Simulation summary

With r²SCAN, we obtain for an O atom (bonded to 2 In and 2 Zn; 3.63 Å from the defect) at an O vacancy (charge +2; the missing O was bonded to 1 In and 3 Zn; nearest metals Zn at 1.9 Å, Zn at 2.1 Å, In at 2.6 Å, Zn at 2.9 Å and Ga at 3.3 Å) in amorphous InGaZnO4 (cooled at 270 K/ps) (remark: such values missed their lab check; a learned potential made the glass; includes a lasting rearrangement of the glass) a C_Q(¹⁷O) of 4.77 MHz and an asymmetry ηQ of the quadrupole coupling tensor of 0.77.